First-principles data

amorphous ZnSnO3, O vacancy
functional: HSE06
remark: this method missed its lab check; a learned potential made the glass; only 3 of 6 sites gave a value; often inside a band
std. dev. over sites, vertical level vs. VBM, +1 → 0: 0.17 eV

a-As40Se60 (at.%), electrons trapped by the film itself
functional: HSE06
remark: this method missed its lab check; a learned potential made the glass; only 2 of 6 sites gave a value
std. dev. over sites, vertical level vs. VBM, -2 → -1: 0.02 eV